Calculated properties

GFN1-xTB (tight binding) predicts that Al_Ge (site 2 of 6) in ordered Ge0.75Si0.25 (C2/m) (x_Al = 4.17%) has a calculated gap between filled and empty levels of 0.000 eV.

hybrid DFT (HSE06) predicts that Al_B (site 2 of 2) in FeB4O7 (Cmcm) (on 1 of 16 sublattice sites) has a calculated gap between filled and empty levels of 3.820 eV, a net spin moment of the cell of 16 μB and a largest spin moment on one atom of 3.582 μB.

DFT (PBEsol) predicts that V_S⁰ (site 1 of 2) in ordered CdS0.5Se0.5 (P-1) (36 atoms/cell) has a calculated gap between filled and empty levels of 0.000 eV.

RS-DDH gives O substituting for Cl (2-fold site) in MgTl2Cl4 (C2/m) (5% O) a calculated gap between filled and empty levels of 2.452 eV, a net spin moment of the cell of 1 μB and a largest spin moment on one atom of 0.350 μB.

DFT-LDA predicts that Ga_Sn in L12 Pd3Sn (Pm-3m) (on 1 of 8 sublattice sites) has a calculated gap between filled and empty levels of 0.000 eV.

TPSS gives Ga_In in BaInSnH (P3m1) (x_Ga = 25%) a calculated gap between filled and empty levels of 0.196 eV.

DFT (r2SCAN) gives a neutral K vacancy (6-fold site) in K2SnSe3 (P-1) (36-atom cell) a calculated gap between filled and empty levels of 0.624 eV.

DD-PBE0 gives N_i⁰ in In4GaAlN6 (P3) (36 atoms/cell) a calculated gap between filled and empty levels of 0.564 eV, a net spin moment of the cell of 1 μB and a largest spin moment on one atom of 0.267 μB.

vdW-DF3-opt1 gives Hg2Zn2Se3Te (P-4m2) a calculated gap between filled and empty levels of 0.000 eV.

mBEEF predicts that In4Ga2AlAs7 (Cm) has a calculated gap between filled and empty levels of 0.124 eV.

hybrid DFT (HSE06) predicts that I_Se (site 1 of 2) in Hg2Zn2SeTe3 (Pm) (on 1 of 4 sublattice sites) has a calculated gap between filled and empty levels of 0.000 eV.

hybrid DFT (HSE06) gives a neutral Sn vacancy (6-fold site) in KNaSn2Cl6 (R3) (40-atom cell) a calculated gap between filled and empty levels of 1.273 eV.

DFT (r2SCAN) predicts that As_O in a sheet of GeO (x_As = 25%) has a calculated gap between filled and empty levels of 0.000 eV.

optB88-vdW+SOC gives P_S (site 4 of 4) in ZrSn3S8 (P-3m1) (on 1 of 24 sublattice sites) a calculated gap between filled and empty levels of 0.199 eV.

rVV10 gives Nb_Ag (5-fold site) in Ag6SiSO8 (I41/amd) (on 1 of 12 sublattice sites) a calculated gap between filled and empty levels of 0.000 eV.

DFT-LDA predicts that Sb_Ga⁰ (site 2 of 5) in InGa5P3Sb3 (P1) (24 atoms/cell) has a calculated gap between filled and empty levels of 0.000 eV.

r²SCAN+rVV10 gives Pt substituting for Cu in Cu3N (Pm-3m) (1 in 24) a calculated gap between filled and empty levels of 0.000 eV.

SCAN gives V_As⁰ (site 1 of 4) in InGa6As4Sb3 (P1) (28 atoms/cell) a calculated gap between filled and empty levels of 0.000 eV.

DFT (PBEsol) predicts that Sb_As in In3AsSSe2 (Pmn21) (on 1 of 4 sublattice sites) has a calculated gap between filled and empty levels of 0.075 eV.

hybrid DFT (HSE06) predicts that V_Sb⁰ (site 3 of 8) in InGa6AlSb8 (P1) (32 atoms/cell) has a calculated gap between filled and empty levels of 0.000 eV.

hybrid DFT (HSE06) gives a neutral N vacancy (next to 3 Al and 1 Ga) in YGaAl6N8 (P-42m) (32-atom cell) a calculated gap between filled and empty levels of 0.000 eV and a largest spin moment on one atom of 0.046 μB.

DFT (PBEsol) gives U3Sb4 (I-43d) a calculated gap between filled and empty levels of 0.000 eV.

hybrid DFT (HSE06) predicts that V_Br⁰ (4-fold site) in a sheet of Y2OBr2 (20 atoms/cell) has a calculated gap between filled and empty levels of 0.000 eV.

DFT (PBEsol) gives V_Sb⁰ in GaAl3As2Sb2 (P-4m2) (32 atoms/cell) a calculated gap between filled and empty levels of 0.000 eV.

hybrid DFT (HSE06) gives H_i⁰ in Ba5Pd2Sn (Fmmm) (32 atoms/cell) (remark: doubtful: the moment doesn't fit the electron count, so bands are partly filled on this k-mesh) a calculated gap between filled and empty levels of 0.000 eV, a net spin moment of the cell of 2.301 μB and a largest spin moment on one atom of 0.053 μB.

r²SCAN+rVV10 gives Co substituting for C (site 1 of 2) in graphite (C) (P63/mmc) (6.25% Co) a calculated gap between filled and empty levels of 0.000 eV.

BEEF-vdW predicts that H_O (2-fold site) in wolframite-type ZnMoO4 (on 1 of 16 sublattice sites) has a calculated gap between filled and empty levels of 0.793 eV.

optB88-vdW predicts that ordered Sn0.0625Ge0.0625Si0.875 (Cm) has a calculated gap between filled and empty levels of 0.025 eV.

DFT (PBEsol) gives In_P⁰ (site 1 of 4) in In2GaP3 (Pmm2) (24 atoms/cell) (remark: doubtful: the moment doesn't fit the electron count, so bands are partly filled on this k-mesh) a calculated gap between filled and empty levels of 0.000 eV.

DFT (PBEsol) gives V_Sb⁰ (next to 1 Hf, 2 Mo and 3 Sb) in HfMoSb4 (Cm) (48 atoms/cell) a calculated gap between filled and empty levels of 0.000 eV.

r²SCAN+SOC gives ordered Si0.5Sn0.5 (Pm) a calculated gap between filled and empty levels of 0.000 eV.

DFT (PBEsol) gives P_O in Cs3MoO3F3 (R3) (on 1 of 9 sublattice sites) a calculated gap between filled and empty levels of 0.319 eV.